First-principles data

Calculations on post-aragonite CaCO3 with a search for other structures (r²SCAN, from learned potentials' guesses) yield a relative energy of the lowest competing CSP structure (this crystal = 0) of -139 meV/atom.
With r²SCAN+rVV10, we obtain for YSnON (space group R3m) an atomic volume of 18 Å³ per atom.
With r2SCAN meta-GGA, we obtain for ordered Sn0.25Ge0.5Si0.25 (space group C2/c) an atomic volume of 25 Å³ per atom.
With r²SCAN+U, we obtain for Li6Mn9Rh7O32 (space group R-3m) (element: Li) a mean binding energy Eb of the Li atoms of 4.60 eV, an average voltage for full Li extraction of 4.60 V, a (V_filled − V_empty)/V_empty for Li insertion of 0.2 %, a ΔE vs. competing phases (all Li extracted) of 163 meV/atom and a max. strain at 100% Li removal of 0.2 %.
With r²SCAN+rVV10, we obtain for CuHgPCl (space group I4/mmm) an atomic volume of 21 Å³ per atom.
Calculations on ScSb3S6 (space group Cmc21) with r²SCAN+rVV10 yield an atomic volume of 24 Å³ per atom.
Calculations on V4Fe3Si (space group Fmm2) (treated as non-magnetic) with r2SCAN meta-GGA yield a calculated electronic band gap of 0.0 eV.
With r2SCAN meta-GGA, we obtain for Mn6RhAl(001) (space group Amm2) a surface formation energy of 1.6 J/m^2.
Calculations on La4Cu5O11 (space group C2/m) with a learned potential, on a structure that the potential relaxed and DFT didn't yield a volume after relaxation with a machine-learning interatomic potential instead of DFT of 13.03 Å³ per atom, a MLFF formation energy E_form of the MLFF-optimised structure without DFT re-optimisation of -2.236 eV atom⁻¹ and a machine-learned force field energy above the hull of competing phases (MLFF-optimised geometry, not optimised by DFT) of 42 meV/atom.
Calculations on LiBiHg4S3 (space group P-43m) with r²SCAN+rVV10 yield an enthalpy of formation of -0.1 eV atom⁻¹.
Calculations on NiTiSiO5 (space group P21/m) with r²SCAN+U yield a crystallographic density Dx of 3.78 g/cm3 and an energy relative to the most stable decomposition products of 21 meV/atom.
Calculations on Be2PdBr6 (space group C2/m) (scheme: MBD-FI, parts: chains) with HSE06+MBD-FI yield a chain–chain binding energy from HSE06 with many-body dispersion (MBD-FI) of 85 meV/Å.
Calculations on LaCu2MnFeTc3O12 (space group P1) with r²SCAN+U+rVV10 yield a shear modulus G of 96 GPa and a tensile modulus of 252 GPa.
Calculations on MgV3O9 (space group C2/c) with r2SCAN meta-GGA (remark: the magnetic order is undecided) yield a max. atomic moment of 0.32 μB, a magnetization of 0.06 T and a magnetic energy difference ΔE = E_other − EFM (lowest-energy other order) of 2 meV per magnetic atom.
Calculations on Cr3Ge2Te4 (space group Cm) with r2SCAN meta-GGA yield an enthalpy of formation of 0.1 eV atom⁻¹.
Calculations on BaNi2TiO6 (space group P-1) with r²SCAN+U yield an enthalpy of formation of -2.2 eV atom⁻¹.